Computed values

We ran r²SCAN+D3(BJ) on a 2D sheet of monoclinic Sb$_{4}$Se$_{3}$Te$_{3}$ (space group C2/m) (1 monolayer) and found that its E$_{vac}$ − E$_{CBM}$ is 4.46 eV. We ran PBE0@PBE on the monoclinic Al$_{4}$P$_{3}$As(010) surface (space group Cm) (d$_{slab}$ = 7.8 Å) and found that its computed min. direct gap is 2.937 eV.